With LAK + Landauer transport, we obtain for Ti at the Σ3 (110) twist grain boundary in bcc Mo (substituting for Mo, 4.75 solute atoms per nm²) (remark: the same calculation in r2SCAN missed its lab check on pure metals' clean boundaries; the solute hardly binds there; the solute's site lies off the boundary plane; the solute changed the boundary's structure; may not be converged) a solute-induced increase in specific grain boundary resistance of 0.289 fΩ m², a resistance-area product of 1.08 fΩ m², an average probability of electron reflection of 54.6 % and an area-normalised Landauer conductance, G/A of 0.5052 ×10¹⁵ S/m².

Calculations on Si solutes at the symmetric Σ11 (113)[1-10] tilt boundary in fcc Cu (substituting for Cu, 3.14 solute atoms per nm²) with LAK + Landauer transport (remark: the same calculation in r2SCAN missed its lab check on pure metals' clean boundaries; may not be converged) yield a solute-induced increase in specific grain boundary resistance of 0.148 fΩ m², a resistance-area product of 0.215 fΩ m², an average probability of electron reflection of 19.5 % and an area-normalised Landauer conductance, G/A of 0.9108 ×10¹⁵ S/m².

Calculations on O at the asymmetric 22° grain boundary (10 -9 -1 7)/(5 -11 6 7) in hcp Ru (lowest arrangement found, 6.75 solute atoms per nm²) with PBEsol + Landauer transport (remark: the same calculation in r2SCAN missed its lab check on pure metals' clean boundaries) yield a solute-induced increase in specific grain boundary resistance of 0.235 fΩ m², a resistance-area product of 0.903 fΩ m², a mean electron reflectance with the (10 -9 -1 7) grain as the incident side of 58.3 %, a mean electron reflectance with the (5 -11 6 7) grain as the incident side of 59.3 % and an area-normalised Landauer conductance, G/A of 0.6513 ×10¹⁵ S/m².

Calculations on phosphorus on the Al sublattice at the Σ3 (112)[1-10] symmetric tilt grain boundary in NiAl with the CsCl structure (1.24 solute atoms per nm²) with r²SCAN + Landauer transport (remark: this method missed its lab check on pure metals' clean boundaries; may not be converged) yield a solute-induced increase in specific grain boundary resistance of 0.072 fΩ m², a resistance-area product of 0.363 fΩ m², an average probability of electron reflection of 27.5 % and an area-normalised Landauer conductance, G/A of 0.7593 ×10¹⁵ S/m².

Calculations on O at the Σ9 (221)[1-10] symmetric tilt grain boundary in fcc Rh (interstitial, 2.31 solute atoms per nm²) with LAK + Landauer transport (remark: the same calculation in r2SCAN missed its lab check on pure metals' clean boundaries; may not be converged) yield a solute-induced increase in specific grain boundary resistance of 0.055 fΩ m², a resistance-area product of 0.452 fΩ m², an average probability of electron reflection of 50.7 % and an area-normalised Landauer conductance, G/A of 1.122 ×10¹⁵ S/m².